Computed values

- TiNb₃Ga₂ intermetallic, (010)-oriented film, ca. 13 Å thick, in the ordered crystal's own setting, outermost Ga sites occupied by Al: BEEF-vdW work function Φ 4.62 eV
- stannite SnCdCu₂Se₄ [I4̄2m], substitutional silicon on the selenium site, 1/16 substitution: PBEsol ΔE_sub 2.09 eV